Relaxed structures from a DFT study of a Si dangling bond (backed by three Si, a centre of the Pb family) near the interface of SiO2 on Si(001)

They can include metastable forms and reference structures, such as a clean host or a free molecule. Learned potentials proposed many of the starting structures, and made any amorphous part.

A reaction's end (H8O87Si166), relaxed in r2SCAN:
261
Lattice="12.1738 0 0 0 12.1738 0 -0.3008 0.1299 29.8115" pbc="T T T"
O 0.975 8.329 -0.003
O 5.979 6.066 0.102
Si 9.366 11.249 0.105
O 3.818 1.389 0.206
Si 2.47 8.953 0.402
Si 2.268 0.924 0.537
O 10.428 10.091 0.472
Si 4.49 5.55 0.64
Si 11.736 7.677 0.628
Si 7.123 10.564 0.626
Si 5.296 1.923 0.695
Si 11.916 3.908 0.73
Si 7.468 6.612 0.671
Si 9.569 3.283 0.892
O 9.884 0.307 1.003
Si 2.331 10.983 1.681
Si 3.527 7.341 1.821
Si 6.122 0.079 1.92
Si 1.124 2.433 1.947
Si 7.213 8.586 1.929
Si 10.916 9.432 1.918
Si 8.422 4.963 2.035
Si 12.111 5.869 1.979
Si 4.83 3.734 2.071
Si 9.67 1.392 2.214
Si 4.183 11.559 3.145
Si 5.335 8.008 3.239
Si 0.523 10.416 3.162
Si 2.927 3.138 3.315
Si 1.774 6.64 3.257
Si 9.05 9.092 3.327
Si 7.813 0.686 3.431
Si 11.59 1.78 3.446
Si 6.652 4.281 3.41
Si 10.258 5.554 3.384
Si 1.134 8.548 4.541
Si 3.554 1.218 4.562
Si 6.002 6.177 4.641
Si 4.762 9.803 4.628
Si 10.885 3.677 4.691
Si 2.373 4.917 4.721
Si 8.451 10.96 4.668
Si -0.04 12.108 4.722
Si 7.214 2.478 4.787
Si 9.662 7.342 4.758
Si 1.788 0.607 6.018
Si 5.34 1.832 6.021
Si 0.529 4.304 6.045
Si 4.211 5.527 6.038
Si 11.531 7.97 6.019
Si 2.939 9.155 5.971
Si 6.605 10.366 6.011
Si 10.269 11.555 6.047
Si 9.074 3.07 6.077
Si 7.811 6.734 6.058
Si 9.678 1.227 7.399
Si 1.151 2.453 7.368
Si 4.784 3.674 7.381
Si 8.437 4.9 7.412
Si -0.065 6.133 7.39
Si 3.576 7.352 7.377
Si 7.215 8.557 7.41
Si 10.887 9.754 7.419
Si 2.366 10.963 7.381
Si 5.994 12.192 7.379
Si 7.83 0.636 8.734
Si 11.503 1.855 8.745
Si 2.965 3.076 8.74
Si 10.279 5.518 8.748
Si 1.762 6.723 8.747
Si 4.18 11.57 8.749
Si 6.608 4.269 8.757
Si 5.398 7.936 8.767
Si 9.052 9.14 8.775
Si 0.539 10.391 8.759
Si -0.065 0.051 10.119
Si 3.571 1.244 10.093
Si 7.239 2.457 10.115
Si 10.906 3.691 10.109
Si 2.38 4.897 10.113
Si 5.995 6.09 10.133
Si 9.647 7.298 10.138
Si 1.132 8.544 10.094
Si 4.794 9.761 10.118
Si 8.442 10.995 10.101
Si 2.957 9.132 11.445
Si 1.756 0.659 11.485
Si 5.399 1.844 11.45
Si 9.069 3.102 11.468
Si 0.577 4.274 11.476
Si 4.178 5.491 11.521
Si 7.823 6.673 11.51
Si 11.491 7.916 11.46
Si 6.618 10.394 11.464
Si 10.267 11.623 11.455
Si 9.687 1.295 12.82
Si -0.018 6.096 12.824
Si 7.196 8.545 12.787
Si 10.838 9.758 12.762
Si 2.345 10.957 12.769
Si 6.003 12.221 12.832
Si 1.199 2.483 12.897
Si 4.815 3.637 12.856
Si 8.452 4.861 12.926
Si 3.54 7.341 12.858
Si 9 9.192 14.118
Si 0.507 10.315 14.079
Si 4.148 11.55 14.141
Si 7.838 0.747 14.162
Si 11.504 1.903 14.209
Si 10.364 5.508 14.195
Si 5.381 7.978 14.165
Si 3.063 3.01 14.299
Si 6.584 4.223 14.291
Si 1.758 6.684 14.27
Si 9.729 7.402 15.443
Si 8.38 11.061 15.431
Si -0.095 12.144 15.4
Si 5.984 6.17 15.496
Si 3.598 1.098 15.64
Si 10.935 3.708 15.644
Si 2.532 4.88 15.639
Si 1.063 8.545 15.559
Si 4.788 9.777 15.556
Si 7.156 2.385 15.755
Si 7.952 6.591 16.661
Si 10.29 11.44 16.715
Si 1.768 0.097 16.798
Si 2.84 9.357 16.82
Si 6.458 10.922 16.78
Si 8.898 3.549 16.889
Si 0.696 4.306 16.945
Si 11.263 8.467 16.885
Si 5.553 1.036 17.003
O 8.301 5.061 17.137
Si 4.349 5.557 17.066
O 10.746 9.962 17.259
O 2.338 10.826 17.324
O 0.419 5.76 17.631
H 10.047 0.161 17.878
O 4.886 4.199 17.874
O 7.841 7.605 17.938
O 1.201 0.736 18.184
O 1.041 3.316 18.199
O 3.065 8.432 18.171
O 6.921 10.159 18.176
O 9.247 3.103 18.431
O 11.361 7.846 18.393
H 5.282 4.336 18.742
Si 4.148 7.325 18.674
Si 11.715 6.349 18.849
Si 7.04 8.681 18.83
Si 1.559 2.044 19.048
O 10.369 5.482 18.996
O 5.536 8.109 18.99
Si 4.623 1.321 19.196
O 3.169 2.073 19.245
Si 9.678 4.153 19.596
O 4.425 11.997 19.839
O 5.597 2.185 20.184
O 0.412 6.352 20.192
O 3.723 6.744 20.16
O 7.836 8.811 20.229
O 8.394 4.63 20.429
O 0.762 1.928 20.452
O 10.776 3.433 20.502
H 2.007 4.525 20.467
H 2.171 11.027 20.521
H 2.546 4.059 20.671
O 6.053 5.692 20.769
Si 3.485 11.391 21.042
O 10.564 0.887 21.138
O 7.972 1.468 21.057
H 2.394 7.992 21.118
O 8.721 11.151 21.114
Si 11.527 2.196 21.189
Si 4.72 6.376 21.406
Si 6.532 2.039 21.501
Si 7.267 4.923 21.522
Si 8.116 9.716 21.541
Si 9.087 0.45 21.642
Si 0.52 6.966 21.68
O 4.179 10.088 21.706
O 1.71 8.05 21.793
O 6.728 3.52 22.129
O 11.298 7.679 22.05
O 3.331 0.361 22.185
O 5.128 7.714 22.197
O 6.712 9.877 22.316
O 4.039 5.283 22.373
O 5.841 1.081 22.619
O 9.173 9.056 22.55
Si 5.243 9.277 22.598
O 11.767 2.652 22.724
O 0.744 5.699 22.66
O 7.766 5.854 22.75
O 3.886 2.701 23.149
Si 4.315 1.147 23.192
O 9.95 4.574 23.198
Si 10.377 8.25 23.234
O 8.999 0.543 23.259
Si 3.871 4.24 23.599
Si 10.983 3.513 23.851
Si 8.938 5.657 23.854
O 9.729 7.039 24.104
Si 1.056 5.311 24.187
O 11.284 9.149 24.237
O 4.987 9.427 24.198
O 2.438 4.505 24.283
O 11.275 0.238 24.46
Si 9.824 0.936 24.584
O 4.225 0.464 24.664
O 10.075 2.523 24.746
O -0.111 4.323 24.741
O 5.026 4.486 24.713
O 1.679 11.999 24.955
O 1.126 6.663 25.051
O 4.812 7.04 25.124
O 8.354 5.12 25.253
Si 5.434 8.496 25.451
O 7.061 8.482 25.607
Si 0.204 12.165 25.603
Si 3.073 12.278 25.747
Si 11.172 9.384 25.846
O 9.038 0.443 25.884
Si 4.934 5.616 25.873
O 9.578 9.432 26.099
O -0.255 10.76 26.305
Si 1.106 7.378 26.497
O 2.253 8.52 26.508
O 0.302 1.326 26.561
Si 8.064 9.262 26.623
O 2.899 1.394 26.722
Si 7.739 5.075 26.74
O 11.854 8.143 26.653
O 3.31 11.002 26.706
O 3.651 5.276 26.772
O 6.265 5.737 26.77
O 7.439 10.747 26.816
O 4.813 8.964 26.877
O 7.462 3.549 27.178
Si 3.32 9.481 27.249
Si 8.264 12.091 27.179
Si 1.549 1.93 27.452
O 1.742 3.551 27.612
O 1.365 6.212 27.613
O 8.731 5.878 27.744
O 7.261 1.032 27.759
Si 2.461 5.011 27.822
O 8.166 8.471 28.027
O 9.319 11.725 28.349
Si 7.284 2.516 28.4
Si 8.74 7.148 28.787
O 3.021 9.396 28.84
O 1.27 1.209 28.879
H -0.16 4.275 29.132
O 5.892 2.618 29.239
H 6.033 10.477 29.195
O 8.562 2.795 29.344
O 3.155 5.148 29.282
O 10.271 7.419 29.317

A reaction's end (H8O87Si166), relaxed in r2SCAN:
261
Lattice="12.1738 0 0 0 12.1738 0 -0.3008 0.1299 29.8115" pbc="T T T"
O 0.97 8.325 0
O 5.976 6.074 0.1
Si 9.364 11.253 0.105
O 3.808 1.39 0.21
Si 2.466 8.945 0.407
Si 2.259 0.924 0.543
O 10.422 10.092 0.473
Si 4.487 5.553 0.634
Si 11.73 7.679 0.631
Si 7.118 10.569 0.624
Si 5.288 1.921 0.695
Si 11.91 3.912 0.729
Si 7.463 6.62 0.672
Si 9.561 3.286 0.888
O 9.882 0.309 1.006
Si 2.325 10.982 1.679
Si 3.52 7.338 1.826
Si 6.115 0.081 1.921
Si 1.116 2.439 1.95
Si 7.205 8.593 1.929
Si 10.91 9.436 1.919
Si 8.415 4.968 2.033
Si 12.103 5.87 1.982
Si 4.823 3.738 2.066
Si 9.664 1.397 2.214
Si 4.174 11.564 3.144
Si 5.327 8.014 3.239
Si 0.516 10.421 3.162
Si 2.92 3.147 3.314
Si 1.765 6.644 3.26
Si 9.042 9.098 3.327
Si 7.806 0.693 3.429
Si 11.581 1.788 3.448
Si 6.644 4.288 3.407
Si 10.248 5.559 3.385
Si 1.125 8.554 4.542
Si 3.546 1.226 4.559
Si 5.994 6.184 4.639
Si 4.752 9.81 4.627
Si 10.875 3.684 4.694
Si 2.365 4.923 4.723
Si 8.443 10.967 4.667
Si -0.048 12.115 4.721
Si 7.205 2.487 4.785
Si 9.652 7.349 4.758
Si 1.779 0.617 6.016
Si 5.331 1.842 6.018
Si 0.52 4.313 6.047
Si 4.202 5.538 6.038
Si 11.521 7.978 6.019
Si 2.929 9.164 5.971
Si 6.594 10.377 6.008
Si 10.26 11.563 6.046
Si 9.062 3.078 6.078
Si 7.8 6.743 6.057
Si 9.666 1.235 7.399
Si 1.141 2.463 7.368
Si 4.775 3.685 7.379
Si 8.427 4.91 7.412
Si -0.075 6.144 7.392
Si 3.567 7.363 7.377
Si 7.201 8.568 7.405
Si 10.877 9.763 7.419
Si 2.357 10.975 7.379
Si 5.985 12.204 7.376
Si 7.819 0.647 8.736
Si 11.491 1.867 8.742
Si 2.955 3.089 8.738
Si 10.266 5.532 8.748
Si 1.753 6.737 8.747
Si 4.172 11.584 8.746
Si 6.597 4.282 8.758
Si 5.387 7.949 8.768
Si 9.035 9.156 8.769
Si 0.529 10.405 8.756
Si -0.077 0.064 10.116
Si 3.563 1.258 10.089
Si 7.228 2.47 10.115
Si 10.893 3.703 10.105
Si 2.372 4.91 10.112
Si 5.984 6.103 10.133
Si 9.624 7.316 10.131
Si 1.124 8.561 10.091
Si 4.785 9.779 10.117
Si 8.428 11.005 10.105
Si 11.467 7.945 11.442
Si 2.95 9.152 11.444
Si 1.747 0.674 11.477
Si 5.388 1.857 11.451
Si 9.056 3.118 11.468
Si 0.564 4.291 11.468
Si 4.169 5.504 11.524
Si 7.808 6.687 11.515
Si 6.604 10.404 11.474
Si 10.254 11.641 11.453
Si 5.994 0.064 12.837
Si 9.674 1.312 12.82
Si -0.055 6.123 12.79
Si 7.176 8.552 12.803
Si 10.828 9.781 12.762
Si 2.334 10.978 12.769
Si 1.192 2.498 12.886
Si 4.81 3.649 12.859
Si 8.439 4.874 12.931
Si 3.531 7.36 12.854
Si 8.989 9.211 14.117
Si 0.496 10.345 14.083
Si 4.138 11.567 14.143
Si 7.828 0.766 14.17
Si 11.498 1.921 14.196
Si 10.353 5.532 14.188
Si 1.707 6.733 14.22
Si 5.364 7.972 14.192
Si 3.047 3.035 14.291
Si 6.58 4.221 14.304
Si 9.721 7.426 15.441
Si 8.364 11.075 15.431
Si -0.11 12.175 15.404
Si 5.973 6.15 15.525
Si 3.593 1.123 15.639
Si 10.937 3.726 15.625
Si 2.471 4.942 15.56
Si 1.049 8.571 15.555
Si 4.769 9.791 15.564
Si 7.168 2.395 15.786
Si 7.953 6.604 16.663
Si 10.271 11.465 16.713
Si 1.76 0.13 16.794
Si 2.82 9.381 16.834
Si 6.442 10.933 16.781
Si 8.934 3.572 16.903
Si 0.685 4.351 16.922
Si 11.255 8.496 16.886
Si 5.543 1.042 17.019
Si 4.242 5.604 17.013
O 8.363 5.093 17.137
O 10.732 9.989 17.256
O 2.297 10.85 17.319
O 0.405 5.807 17.599
O 4.633 4.203 17.816
H 10.026 0.185 17.876
O 7.846 7.632 17.925
O 1.233 0.793 18.19
O 1.077 3.392 18.199
O 3.051 8.481 18.201
O 6.903 10.176 18.181
O 9.361 3.151 18.434
H 3.966 3.83 18.409
O 11.386 7.896 18.4
H 6.534 3.753 18.618
Si 4.129 7.343 18.658
Si 7.03 8.692 18.822
H 7.075 3.307 18.853
Si 11.753 6.4 18.853
Si 1.574 2.107 19.041
O 10.408 5.546 19.045
O 5.531 8.108 18.967
Si 4.576 1.269 19.218
O 3.197 2.196 19.217
Si 9.743 4.198 19.623
O 4.198 11.947 19.76
O 3.735 6.716 20.131
O 0.497 6.395 20.165
O 7.836 8.825 20.214
O 5.524 1.992 20.308
O 0.81 1.983 20.462
O 10.843 3.474 20.523
O 8.47 4.646 20.481
H 2.06 10.983 20.717
O 6.106 5.725 20.777
O 10.589 0.909 21.112
O 7.986 1.454 21.058
O 8.749 11.145 21.14
Si 3.424 11.352 21.082
Si 11.56 2.214 21.198
H 2.43 8.036 21.165
Si 4.735 6.348 21.377
Si 7.291 4.916 21.522
Si 8.129 9.704 21.539
Si 9.121 0.454 21.638
Si 6.547 1.993 21.552
Si 0.569 6.957 21.675
O 4.197 10.056 21.669
O 1.752 8.042 21.847
O 11.335 7.652 22.044
O 6.722 3.507 22.088
O 3.413 0.331 22.22
O 5.098 7.684 22.201
O 4.038 5.218 22.298
O 6.722 9.842 22.315
O 9.191 9.016 22.523
O 0.78 5.666 22.629
Si 5.245 9.247 22.585
O 5.923 1.069 22.739
O 11.792 2.628 22.744
O 7.774 5.817 22.782
Si 4.375 1.12 23.245
O 3.922 2.666 23.179
O 9.976 4.55 23.212
Si 10.399 8.225 23.217
O 9.042 0.571 23.252
Si 3.9 4.22 23.568
Si 11.017 3.502 23.869
Si 8.963 5.634 23.865
O 9.757 7.019 24.096
Si 1.093 5.303 24.165
O 11.29 9.142 24.219
O 4.983 9.42 24.183
O 2.475 4.499 24.264
O 11.295 0.219 24.462
Si 9.854 0.935 24.593
O 4.253 0.439 24.714
O -0.07 4.323 24.739
O 5.061 4.508 24.668
O 10.122 2.516 24.782
O 1.161 6.666 25.014
O 1.699 11.984 24.97
O 4.795 7.045 25.131
O 8.4 5.104 25.274
Si 5.431 8.497 25.444
O 7.059 8.483 25.594
Si 0.219 12.146 25.609
Si 11.178 9.366 25.83
Si 3.083 12.269 25.778
O 9.05 0.434 25.878
Si 4.947 5.61 25.852
O 9.585 9.414 26.089
O -0.245 10.738 26.302
Si 1.124 7.369 26.466
O 2.261 8.521 26.5
O 0.308 1.308 26.565
O 11.864 8.12 26.624
Si 8.069 9.254 26.61
O 2.903 1.391 26.742
Si 7.748 5.068 26.744
O 6.281 5.743 26.743
O 3.677 5.228 26.756
O 7.451 10.741 26.808
O 3.304 11.002 26.751
O 4.819 8.972 26.872
O 7.45 3.545 27.18
Si 8.271 12.087 27.173
Si 3.325 9.471 27.259
Si 1.547 1.924 27.46
O 1.741 3.544 27.615
O 1.388 6.201 27.577
O 7.264 1.027 27.75
Si 2.477 4.998 27.804
O 8.729 5.865 27.765
O 8.164 8.462 28.014
O 9.321 11.727 28.349
Si 7.278 2.508 28.398
Si 8.736 7.148 28.79
O 3.028 9.364 28.848
O 1.258 1.21 28.888
H -0.162 4.283 29.132
O 5.885 2.605 29.235
H 6.03 10.483 29.192
O 8.554 2.79 29.344
O 3.161 5.156 29.267
O 10.267 7.423 29.318

A reaction's end (H8O87Si166), relaxed in r2SCAN:
261
Lattice="12.1738 0 0 0 12.1738 0 -0.3008 0.1299 29.8115" pbc="T T T"
O 0.97 8.323 0
O 5.976 6.072 0.1
Si 9.363 11.249 0.11
O 3.807 1.388 0.21
Si 2.465 8.944 0.406
Si 2.258 0.92 0.545
O 10.421 10.088 0.476
Si 4.487 5.551 0.634
Si 11.731 7.677 0.635
Si 7.117 10.567 0.627
Si 5.286 1.919 0.698
Si 11.908 3.91 0.728
Si 7.461 6.619 0.679
Si 9.56 3.283 0.891
O 9.882 0.306 1.009
Si 2.324 10.979 1.681
Si 3.52 7.337 1.825
Si 6.114 0.079 1.923
Si 1.115 2.437 1.948
Si 7.204 8.592 1.934
Si 10.91 9.433 1.923
Si 8.414 4.964 2.035
Si 12.103 5.867 1.983
Si 4.822 3.737 2.067
Si 9.663 1.395 2.216
Si 4.173 11.563 3.145
Si 5.325 8.013 3.241
Si 0.515 10.42 3.164
Si 2.918 3.146 3.313
Si 1.765 6.643 3.26
Si 9.041 9.097 3.33
Si 7.805 0.692 3.431
Si 11.581 1.787 3.449
Si 6.642 4.286 3.409
Si 10.247 5.557 3.386
Si 1.124 8.554 4.543
Si 3.545 1.226 4.56
Si 5.993 6.183 4.64
Si 4.75 9.809 4.628
Si 10.875 3.683 4.694
Si 2.364 4.923 4.722
Si 8.442 10.966 4.668
Si 12.125 12.115 4.722
Si 7.204 2.485 4.786
Si 9.652 7.347 4.759
Si 1.778 0.618 6.016
Si 5.33 1.842 6.018
Si 0.519 4.315 6.046
Si 4.201 5.537 6.038
Si 11.52 7.978 6.019
Si 2.929 9.164 5.972
Si 6.592 10.377 6.008
Si 10.259 11.564 6.046
Si 9.061 3.079 6.078
Si 7.799 6.742 6.058
Si 9.665 1.236 7.398
Si 1.141 2.465 7.366
Si 4.775 3.685 7.38
Si 8.425 4.91 7.412
Si -0.075 6.144 7.392
Si 3.567 7.363 7.377
Si 7.199 8.568 7.405
Si 10.876 9.764 7.418
Si 2.356 10.976 7.379
Si 5.984 12.204 7.376
Si 7.817 0.649 8.736
Si 11.491 1.871 8.739
Si 2.955 3.09 8.738
Si 10.265 5.533 8.746
Si 1.753 6.737 8.746
Si 4.171 11.585 8.745
Si 6.596 4.282 8.758
Si 5.386 7.95 8.768
Si 9.033 9.157 8.767
Si 0.529 10.405 8.755
Si -0.075 0.068 10.109
Si 3.563 1.259 10.089
Si 7.227 2.471 10.117
Si 10.89 3.704 10.104
Si 2.372 4.911 10.111
Si 5.983 6.104 10.134
Si 9.622 7.318 10.127
Si 1.124 8.56 10.091
Si 4.783 9.78 10.115
Si 8.427 11.007 10.102
Si 11.464 7.947 11.437
Si 2.95 9.15 11.444
Si 10.256 11.649 11.444
Si 1.746 0.674 11.474
Si 5.386 1.86 11.453
Si 9.055 3.121 11.469
Si 0.562 4.293 11.465
Si 4.168 5.505 11.525
Si 7.808 6.689 11.514
Si 6.602 10.409 11.47
Si 10.834 9.791 12.749
Si 5.995 0.067 12.838
Si 9.674 1.313 12.817
Si -0.061 6.125 12.785
Si 7.176 8.557 12.795
Si 2.334 10.977 12.766
Si 1.189 2.499 12.88
Si 4.808 3.652 12.863
Si 8.439 4.878 12.932
Si 3.533 7.36 12.858
Si 8.991 9.234 14.094
Si 0.498 10.342 14.082
Si 4.136 11.568 14.139
Si 7.827 0.78 14.171
Si 11.498 1.921 14.193
Si 10.354 5.528 14.192
Si 1.698 6.734 14.214
Si 5.374 7.966 14.193
Si 3.039 3.038 14.289
Si 6.58 4.226 14.308
Si 9.729 7.453 15.405
Si 8.364 11.085 15.427
Si -0.11 12.174 15.399
Si 5.97 6.147 15.539
Si 3.582 1.123 15.634
Si 10.925 3.711 15.631
Si 2.44 4.942 15.556
Si 1.05 8.569 15.56
Si 4.766 9.787 15.557
Si 7.168 2.407 15.795
Si 7.976 6.633 16.633
Si 10.272 11.468 16.71
Si 1.754 0.13 16.795
Si 2.823 9.382 16.839
Si 6.438 10.928 16.772
Si 8.921 3.583 16.925
Si 0.668 4.337 16.932
Si 11.25 8.498 16.883
Si 5.539 1.038 17
Si 4.194 5.629 16.985
O 8.482 5.153 17.1
O 10.732 9.993 17.257
O 2.306 10.853 17.323
O 0.361 5.786 17.611
H 4.465 4.369 17.712
H 10.028 0.19 17.872
O 7.869 7.639 17.919
O 1.221 0.79 18.188
O 1.076 3.382 18.202
O 3.059 8.494 18.217
O 6.888 10.171 18.176
O 9.383 3.172 18.446
O 6.598 3.85 18.39
O 11.367 7.892 18.396
Si 4.12 7.332 18.652
H 6.735 4.72 18.777
Si 7.031 8.686 18.81
Si 11.746 6.407 18.872
O 5.544 8.066 18.939
Si 1.58 2.1 19.045
H 6.257 3.309 19.117
O 10.405 5.569 19.143
Si 4.585 1.275 19.203
O 3.195 2.145 19.245
Si 9.742 4.195 19.654
O 4.305 11.956 19.807
O 3.745 6.714 20.132
O 5.591 2.061 20.233
O 0.531 6.436 20.158
O 7.819 8.82 20.212
O 0.807 1.98 20.464
O 8.443 4.623 20.497
O 10.822 3.457 20.563
H 2.11 10.973 20.628
O 6.107 5.695 20.8
O 10.598 0.889 21.131
O 7.993 1.437 21.066
O 8.756 11.129 21.147
Si 3.451 11.348 21.07
Si 11.565 2.199 21.212
H 2.421 8.092 21.181
Si 4.731 6.344 21.382
Si 6.554 1.981 21.543
Si 8.128 9.69 21.54
Si 9.128 0.437 21.649
Si 7.293 4.9 21.57
Si 0.588 6.957 21.682
O 4.198 10.051 21.686
O 1.786 8.019 21.898
O 11.353 7.655 22.048
O 6.724 3.483 22.12
O 3.363 0.32 22.214
O 5.116 7.677 22.199
O 4.033 5.219 22.307
O 6.727 9.838 22.326
O 9.189 8.988 22.515
O 0.775 5.653 22.626
Si 5.252 9.24 22.595
O 5.877 1.034 22.673
O 11.802 2.61 22.76
O 7.773 5.807 22.817
Si 4.342 1.109 23.223
O 3.916 2.662 23.16
O 9.976 4.535 23.217
Si 10.408 8.219 23.216
O 9.035 0.558 23.262
Si 3.893 4.213 23.568
Si 11.019 3.487 23.876
Si 8.98 5.625 23.885
O 9.777 7.009 24.099
Si 1.089 5.294 24.163
O 11.286 9.146 24.219
O 4.986 9.407 24.191
O 2.469 4.486 24.266
O 11.29 0.206 24.469
Si 9.85 0.924 24.601
O 4.244 0.437 24.697
O -0.074 4.318 24.745
O 5.057 4.491 24.668
O 10.12 2.505 24.788
O 1.162 6.66 25.007
O 1.696 11.973 24.97
O 4.8 7.03 25.128
O 8.425 5.096 25.296
Si 5.434 8.482 25.45
O 7.062 8.47 25.599
Si 0.218 12.136 25.613
Si 11.178 9.361 25.832
Si 3.083 12.26 25.771
O 9.043 0.427 25.885
Si 4.95 5.595 25.851
O 9.585 9.406 26.094
O -0.245 10.73 26.309
Si 1.125 7.362 26.462
O 2.261 8.514 26.497
O 0.309 1.302 26.565
O 11.865 8.11 26.619
Si 8.069 9.245 26.616
O 2.904 1.38 26.738
O 6.286 5.729 26.739
O 3.316 10.99 26.737
Si 7.754 5.057 26.758
O 3.68 5.216 26.756
O 7.449 10.731 26.812
O 4.82 8.953 26.877
O 7.452 3.533 27.183
Si 8.266 12.078 27.18
Si 3.326 9.462 27.256
Si 1.55 1.915 27.46
O 1.745 3.535 27.614
O 1.389 6.191 27.57
O 7.258 1.017 27.757
Si 2.479 4.99 27.804
O 8.725 5.853 27.785
O 8.163 8.453 28.019
Si 7.276 2.498 28.404
O 9.319 11.72 28.354
Si 8.736 7.144 28.801
O 3.023 9.366 28.845
O 1.26 1.2 28.887
H -0.164 4.282 29.131
O 5.882 2.602 29.237
H 6.031 10.48 29.195
O 8.553 2.782 29.348
O 3.161 5.154 29.266
O 10.268 7.421 29.322
